DFT results

the study of a defect in HSE06 (with r2SCAN+rVV10's lattice and size correction) run on Ag2CdSiSe3S in Cm, no. 8, point defect Zn_Si finished: HSE06 defect acceptor level above the VBM = 0.52 eV, HSE06 trap depth of the deepest defect level, relative to the nearest band edge = 0.58 eV
the study of a defect in HSE06 (with r2SCAN's lattice and size correction) run on Ca3GeO in Pnma, no. 62, point defect In_Ca finished: HSE06 defect acceptor level above the VBM = 0.11 eV, HSE06 trap depth of the deepest defect level, relative to the nearest band edge = 0.11 eV